Computed values

* YCuO3 (#62): r2SCAN+U with independent particles and r2SCAN+U's gap difference in optical absorption threshold between polarizations 0.18 eV, ion-clamped dielectric constant within the independent-particle approximation (IPA) 9.27, linear absorption coefficient at a wavelength of 589 nm 26.22 per μm, theoretical maximum solar cell efficiency for a film 50 nm thick 10.6 %
* La2CuAlO6 (#148): r2SCAN+U with independent particles and r2SCAN+U's gap difference in optical absorption threshold between polarizations 0.07 eV, ion-clamped dielectric constant within the independent-particle approximation (IPA) 6.87, linear absorption coefficient at a wavelength of 589 nm 30.97 per μm
* Sr2AgCuO4 (C2/m): r2SCAN+U with independent particles and r2SCAN+U's gap difference in optical absorption threshold between polarizations 2.25 eV, ion-clamped dielectric constant within the independent-particle approximation (IPA) 10.34, linear absorption coefficient at a wavelength of 589 nm 14.55 per μm, theoretical maximum solar cell efficiency for a film 50 nm thick 10.6 %
* MgNb2O4 (Pnnm), gap: G0W0, wavelength: 1550, thickness: 500: r2SCAN with independent particles and G0W0's gap difference in optical absorption threshold between polarizations 0.39 eV, linear absorption coefficient at a wavelength of 1550 nm 0.00 per μm, theoretical maximum solar cell efficiency for a film 500 nm thick 15.3 %, ion-clamped dielectric constant within the independent-particle approximation (IPA) 7.71
* Ba2CuO3 (#12): r2SCAN+U with independent particles and r2SCAN+U's gap difference in optical absorption threshold between polarizations 1.66 eV, ion-clamped dielectric constant within the independent-particle approximation (IPA) 10.19, linear absorption coefficient at a wavelength of 589 nm 5.20 per μm
* InS (R-3m): r2SCAN+rVV10 with independent particles and HSE06's gap difference in optical absorption threshold between polarizations 1.39 eV, ion-clamped dielectric constant within the independent-particle approximation (IPA) 6.52, theoretical maximum solar cell efficiency for a film 500 nm thick 25.8 %, linear absorption coefficient at a wavelength of 589 nm 2.30 per μm
* Ca2AgO3 (#2): r2SCAN with independent particles and HSE06's gap difference in optical absorption threshold between polarizations 1.36 eV, ion-clamped dielectric constant within the independent-particle approximation (IPA) 8.51, theoretical maximum solar cell efficiency for a film 30 nm thick 22.6 %, linear absorption coefficient at a wavelength of 589 nm 6.91 per μm
* Pb4Lu2O7 (#111): r2SCAN with independent particles and HSE06's gap difference in optical absorption threshold between polarizations 1.19 eV, ion-clamped dielectric constant within the independent-particle approximation (IPA) 5.47, theoretical maximum solar cell efficiency for a film 500 nm thick 22.4 %, linear absorption coefficient at a wavelength of 589 nm 1.51 per μm
* Fe2CoAs2P4 (P-1), gap: G0W0, wavelength: 248, thickness: 500: r2SCAN with independent particles and G0W0's gap difference in optical absorption threshold between polarizations 0.03 eV, linear absorption coefficient at a wavelength of 248 nm 161.29 per μm, theoretical maximum solar cell efficiency for a film 500 nm thick 19.5 %, ion-clamped dielectric constant within the independent-particle approximation (IPA) 21.17
* gallium monoselenide (GaSe) (#164): r2SCAN with independent particles and HSE06's gap difference in optical absorption threshold between polarizations 1.25 eV, ion-clamped dielectric constant within the independent-particle approximation (IPA) 7.44, theoretical maximum solar cell efficiency for a film 500 nm thick 22.7 %, linear absorption coefficient at a wavelength of 589 nm 1.44 per μm [experiment: GaSe (phase not stated): electronic permittivity 7 (single crystal, optical dielectric constant)]
* Li8Cu8B9C30N9I16 (#3), gap: HSE06, wavelength: 589, thickness: 500: r2SCAN+rVV10 with independent particles and HSE06's gap difference in optical absorption threshold between polarizations 2.23 eV, linear absorption coefficient at a wavelength of 589 nm 3.42 per μm, theoretical maximum solar cell efficiency for a film 500 nm thick 30.1 %, ion-clamped dielectric constant within the independent-particle approximation (IPA) 6.43
* dialuminum tritelluride (Al2Te3) (#44): r2SCAN+rVV10 with independent particles and HSE06's gap difference in optical absorption threshold between polarizations 1.01 eV, ion-clamped dielectric constant within the independent-particle approximation (IPA) 7.19, theoretical maximum solar cell efficiency for a film 500 nm thick 13.7 %, linear absorption coefficient at a wavelength of 589 nm 0.66 per μm
* barium pyrocarbonate (BaC2O5) (#7), gap: HSE06, wavelength: 266, thickness: 500: r2SCAN with independent particles and HSE06's gap difference in optical absorption threshold between polarizations 0.26 eV, linear absorption coefficient at a wavelength of 266 nm 0.00 per μm, theoretical maximum solar cell efficiency for a film 500 nm thick 0.0 %, ion-clamped dielectric constant within the independent-particle approximation (IPA) 2.54, Abbe coefficient 64.7
* perovskite bismuth indate (#33), gap: HSE06, wavelength: 589, thickness: 500: r2SCAN with independent particles and HSE06's gap difference in optical absorption threshold between polarizations 0.03 eV, linear absorption coefficient at a wavelength of 589 nm 0.00 per μm, theoretical maximum solar cell efficiency for a film 500 nm thick 0.0 %, ion-clamped dielectric constant within the independent-particle approximation (IPA) 5.09, Abbe coefficient 20.8
* YSiS3 (R-3): r2SCAN with independent particles and HSE06's gap difference in optical absorption threshold between polarizations 0.01 eV, ion-clamped dielectric constant within the independent-particle approximation (IPA) 5.31, theoretical maximum solar cell efficiency for a film 500 nm thick 15.0 %, linear absorption coefficient at a wavelength of 589 nm 0.00 per μm
* perovskite MnVO3: r2SCAN+U with independent particles and r2SCAN+U's gap difference in optical absorption threshold between polarizations 0.86 eV, ion-clamped dielectric constant within the independent-particle approximation (IPA) 9.23, linear absorption coefficient at a wavelength of 589 nm 21.06 per μm, theoretical maximum solar cell efficiency for a film 50 nm thick 4.6 %
* KB3S5 (#1), gap: G0W0, wavelength: 589, thickness: 500: r2SCAN+rVV10 with independent particles and G0W0's gap difference in optical absorption threshold between polarizations 0.26 eV, linear absorption coefficient at a wavelength of 589 nm 0.00 per μm, theoretical maximum solar cell efficiency for a film 500 nm thick 0.0 %, ion-clamped dielectric constant within the independent-particle approximation (IPA) 4.14, Abbe coefficient 25.1
* RbKAuSb (#59): r2SCAN+rVV10 with independent particles and HSE06's gap difference in optical absorption threshold between polarizations 0.59 eV, ion-clamped dielectric constant within the independent-particle approximation (IPA) 7.38, theoretical maximum solar cell efficiency for a film 30 nm thick 9.8 %, linear absorption coefficient at a wavelength of 589 nm 1.43 per μm
* YZr2Pt2AuSb4 (#9): r2SCAN with independent particles and HSE06's gap difference in optical absorption threshold between polarizations 0.01 eV, ion-clamped dielectric constant within the independent-particle approximation (IPA) 24.01, theoretical maximum solar cell efficiency for a film 30 nm thick 16.8 %, linear absorption coefficient at a wavelength of 589 nm 60.91 per μm
* GaAsHBr (#156): r2SCAN with independent particles and HSE06's gap difference in optical absorption threshold between polarizations 2.04 eV, ion-clamped dielectric constant within the independent-particle approximation (IPA) 5.57, theoretical maximum solar cell efficiency for a film 500 nm thick 22.6 %, linear absorption coefficient at a wavelength of 589 nm 3.53 per μm
* Ge6S7 (#63): r2SCAN+D4 with independent particles and HSE06's gap difference in optical absorption threshold between polarizations 1.20 eV, theoretical maximum solar cell efficiency for a film 500 nm thick 28.5 %, ion-clamped dielectric constant within the independent-particle approximation (IPA) 7.02, linear absorption coefficient at a wavelength of 589 nm 11.10 per μm
* W5Si3Te3Se7S6 (Pm), gap: HSE06, wavelength: 589, thickness: 500: r2SCAN+rVV10 with independent particles and HSE06's gap difference in optical absorption threshold between polarizations 1.02 eV, linear absorption coefficient at a wavelength of 589 nm 8.42 per μm, theoretical maximum solar cell efficiency for a film 500 nm thick 25.7 %, ion-clamped dielectric constant within the independent-particle approximation (IPA) 8.27
* ordered Mg0.4Cd0.6Se (#119): r2SCAN with independent particles and G0W0's gap difference in optical absorption threshold between polarizations 0.10 eV, ion-clamped dielectric constant within the independent-particle approximation (IPA) 5.02, theoretical maximum solar cell efficiency for a film 500 nm thick 8.4 %, linear absorption coefficient at a wavelength of 589 nm 0.00 per μm
* TlIn7S8 (#160): r2SCAN+rVV10 with independent particles and HSE06's gap difference in optical absorption threshold between polarizations 1.26 eV, ion-clamped dielectric constant within the independent-particle approximation (IPA) 6.86, theoretical maximum solar cell efficiency for a film 500 nm thick 27.9 %, linear absorption coefficient at a wavelength of 589 nm 2.49 per μm
* LiMg6Ga2AlTe9 (#13): r2SCAN+rVV10 with independent particles and HSE06's gap difference in optical absorption threshold between polarizations 1.13 eV, ion-clamped dielectric constant within the independent-particle approximation (IPA) 6.28, theoretical maximum solar cell efficiency for a film 500 nm thick 23.6 %, linear absorption coefficient at a wavelength of 589 nm 2.76 per μm
* trirutile Cr2MoO6, gap: G0W0, wavelength: 589, thickness: 500: r2SCAN+U with independent particles and G0W0's gap difference in optical absorption threshold between polarizations 0.03 eV, linear absorption coefficient at a wavelength of 589 nm 14.32 per μm, theoretical maximum solar cell efficiency for a film 500 nm thick 23.4 %, ion-clamped dielectric constant within the independent-particle approximation (IPA) 8.23
* TiVO3 (#148): r2SCAN+U with independent particles and r2SCAN+U's gap difference in optical absorption threshold between polarizations 0.00 eV, ion-clamped dielectric constant within the independent-particle approximation (IPA) 9.43, linear absorption coefficient at a wavelength of 589 nm 33.02 per μm, theoretical maximum solar cell efficiency for a film 50 nm thick 20.3 %
* Cu2CdGeO4 (P2/m): r2SCAN with independent particles and HSE06's gap difference in optical absorption threshold between polarizations 0.67 eV, ion-clamped dielectric constant within the independent-particle approximation (IPA) 4.75, theoretical maximum solar cell efficiency for a film 500 nm thick 5.4 %, linear absorption coefficient at a wavelength of 589 nm 0.00 per μm
* LuNbO3 (#62): r2SCAN with independent particles and HSE06's gap difference in optical absorption threshold between polarizations 0.05 eV, ion-clamped dielectric constant within the independent-particle approximation (IPA) 8.74, theoretical maximum solar cell efficiency for a film 500 nm thick 27.4 %, linear absorption coefficient at a wavelength of 589 nm 27.17 per μm
* Li2Ca5Si4S8 (#164): r2SCAN+rVV10 with independent particles and HSE06's gap difference in optical absorption threshold between polarizations 1.95 eV, ion-clamped dielectric constant within the independent-particle approximation (IPA) 5.73, theoretical maximum solar cell efficiency for a film 500 nm thick 27.2 %, linear absorption coefficient at a wavelength of 589 nm 2.46 per μm
* 3C-carborundum, gap: HSE06, wavelength: 589, thickness: 500: r2SCAN with independent particles and HSE06's gap difference in optical absorption threshold between polarizations 0.00 eV, linear absorption coefficient at a wavelength of 589 nm 0.00 per μm, theoretical maximum solar cell efficiency for a film 500 nm thick 0.0 %, ion-clamped dielectric constant within the independent-particle approximation (IPA) 6.11 [experiment: electronic permittivity 6.52 (3C, 300 K)]
* Mg3P16Te3 (#31): r2SCAN+rVV10 with independent particles and HSE06's gap difference in optical absorption threshold between polarizations 1.34 eV, ion-clamped dielectric constant within the independent-particle approximation (IPA) 8.44, theoretical maximum solar cell efficiency for a film 500 nm thick 30.7 %, linear absorption coefficient at a wavelength of 589 nm 2.61 per μm